Simulation summary

Si(001)/SiO2 system, Si dangling bond (backed by three Si, a centre of the Pb family) near the interface, 0.9 Å into the Si from interface 1, total charge 0, reaction: Si-H + HF → Si-F + H2 | HISS (remark: one path at one site in one model; not checked against measurements) | energy of the initial state relative to the neutral passivated site alone and HF in the gas: 0.10 eV | energy of the transition state relative to the neutral passivated site alone and HF in the gas: 1.74 eV | energy of the final state relative to the neutral passivated site alone and HF in the gas: -0.68 eV | reaction energy from separated reactants to separated products: -0.80 eV